Be5ZnO6 (Cm), +2% biaxial strain in the (001) plane, other dimensions held by PBE → average nearest-neighbour interatomic distance 1.689 Å, shortest Be–neighbor distance in the first coordination shell 1.604 Å, largest Be–ligand distance in the first coordination shell 1.774 Å
Ba2O6PbTi (Pmm2, orthorhombic), -2.4% strain applied along the [100] axis by revTPSS → me* 0.27 m_0
Pt7Rh3 (P3m1) by PBEsol → formation energy per atom 0.1 eV/atom
Co2Fe2MnNi7 (Pmmm, orthorhombic) by MEAM (force field) (remark: without LO-TO splitting) → highest Γ-point phonon frequency 301 cm⁻¹